Crystal; Space group; Functional; Result
Pd₈Mn₂S; Immm; r²SCAN; ρλ along the worst axis 45.3 ×10⁻¹⁶ Ω m²
ZnAu₈Ti₂; C2/m; r²SCAN; ρλ along the worst axis 25.1 ×10⁻¹⁶ Ω m²
Ta3VW6; P21/m; r²SCAN; ρλ along the worst axis 10.2 ×10⁻¹⁶ Ω m²
AlPt₈Pd₂; Immm; r²SCAN; ρλ along the worst axis 17.1 ×10⁻¹⁶ Ω m²
Sc3Se4; R-3m; r2SCAN+rVV10; ρλ along the worst axis 427 ×10⁻¹⁶ Ω m²
Bi₃Ca; P-1; r2SCAN+rVV10; ρλ along the worst axis 73.4 ×10⁻¹⁶ Ω m²
WMo4; I4/m; r²SCAN; ρλ along the worst axis 7.35 ×10⁻¹⁶ Ω m²
La4Ir3; C2/m; r²SCAN; ρλ along the worst axis 21.9 ×10⁻¹⁶ Ω m²
In₃Ru₂La₃; C2/m; r²SCAN; ρλ along the worst axis 43.0 ×10⁻¹⁶ Ω m²
Rh₅MoV₆; P2/m; r²SCAN; ρλ along the worst axis 30.8 ×10⁻¹⁶ Ω m²
W₂CaB₆; Immm; r²SCAN; ρλ along the worst axis 15.5 ×10⁻¹⁶ Ω m²
In₂ZnCa; Cmcm; r²SCAN; ρλ along the worst axis 20.1 ×10⁻¹⁶ Ω m²
ZnSr₂; Pnma; r²SCAN; "ρλ along the worst axis 58.5 ×10⁻¹⁶ Ω m²; transport spin polarisation -13 %"
Co₂Ba₂As₂N; P-1; r²SCAN; ρλ along the worst axis 87.8 ×10⁻¹⁶ Ω m²
Ga₂In₄Ag; Cc; r²SCAN; ρλ along the worst axis 18.7 ×10⁻¹⁶ Ω m²
Pd₂RhMo; R3m; r²SCAN; ρλ along the worst axis 15.7 ×10⁻¹⁶ Ω m²
Sn₂RuLa₃; Pnma; r²SCAN; ρλ along the worst axis 88.8 ×10⁻¹⁶ Ω m²
ordered In₀.₅Ga₁.₅Sn; Cmmm; r²SCAN; ρλ along the worst axis 7.46 ×10⁻¹⁶ Ω m²
BiTl₃Te; P2₁/m; r2SCAN+rVV10; ρλ along the worst axis 372 ×10⁻¹⁶ Ω m²
BaIn2As; P4mm; r2SCAN+rVV10; ρλ along the worst axis 352 ×10⁻¹⁶ Ω m²
V₂NiSe₄S₂; C2/m; r2SCAN+rVV10; ρλ along the worst axis 295 ×10⁻¹⁶ Ω m²
AgAuSnSe4; Imma; r2SCAN+rVV10; ρλ along the worst axis 52.8 ×10⁻¹⁶ Ω m²
La2Ni4Ga3Sn; P-4m2; r²SCAN; ρλ along the worst axis 26.0 ×10⁻¹⁶ Ω m²
Ga₅LaCa₄; P4/mmm; r²SCAN; ρλ along the worst axis 17.1 ×10⁻¹⁶ Ω m²
YCuZnGa2; I-4m2; r²SCAN; ρλ along the worst axis 14.1 ×10⁻¹⁶ Ω m²
Ga₉TiSc₂; P4/mmm; r²SCAN; ρλ along the worst axis 12.7 ×10⁻¹⁶ Ω m²
Y₂PSe; I4₁/amd; r²SCAN; ρλ along the worst axis 25.4 ×10⁻¹⁶ Ω m²
LaGaSi; P3m1; r²SCAN; ρλ along the worst axis 38.3 ×10⁻¹⁶ Ω m²
Zn₃La₂Ge; Fmmm; r²SCAN; "ρλ along the worst axis 40.9 ×10⁻¹⁶ Ω m²; transport spin polarisation 29 %"
PtPd₂Sr₂; Immm; r²SCAN; ρλ along the worst axis 52.6 ×10⁻¹⁶ Ω m²
Hf3FeAl12; P4/mmm; r²SCAN; ρλ along the worst axis 29.3 ×10⁻¹⁶ Ω m²
Pd₃Co; P4/mmm; r²SCAN; "ρλ along the worst axis 12.3 ×10⁻¹⁶ Ω m²; transport spin polarisation 19 %"